transition-state theory on ωB97M-V//r2SCAN+rVV10 predicts that the reaction Ru(chd)(CO)3 → Ru(chd)(CO)2* + CO (Ru(chd)(CO)3 = tricarbonyl(1,3-cyclohexadiene)ruthenium) at a full inhibitor layer of trimethoxy(propyl)silane (bound by Si(nPr)(OMe)3 + H* → SiC5H13O2* + CH4O; 2.8 per nm²), less one molecule per cell, on OH-terminated amorphous SiO2 (4.1 OH nm⁻²) (in-plane cell area 1.45 nm², pressure of the gas 10 Pa) (remark: not checked against measurements; an unconfirmed saddle; one patch of a glass that a learned potential made; the separated products may be too high; the slab has a lower form; with estimated vibrations) has a log₁₀ of the net reaction rate per surface site (s⁻¹) at 150 °C, side reactions ignored of -10.5, a log₁₀ of the net reaction rate per surface site (s⁻¹) at 250 °C, side reactions ignored of -8.8 and a log₁₀ of the net reaction rate per surface site (s⁻¹) at 350 °C, side reactions ignored of -7.6.